At the r²SCAN molecular dynamics level, the recoil ejection of Zn from the surface of bare wz-ZnO(10-10) (Zn atom 0.34 Å below the topmost atom, with 3 Zn-O bonds to the surface, 9.847 eV recoil along the outward surface normal, 1.34 nm² cell, 0 K, single trajectory) shows a force pulling the Zn back (at 9.73 fs) of 2.44 eV/Å, a force pulling the Zn back (at 20.5 fs) of 3.90 eV/Å, a force pulling the Zn back (at 32.82 fs) of 4.24 eV/Å, a force pulling the Zn back (at 45.03 fs) of 2.63 eV/Å, a force pulling the Zn back (at 62.19 fs) of 2.28 eV/Å and a force pulling the Zn back (at 83.18 fs) of 2.03 eV/Å.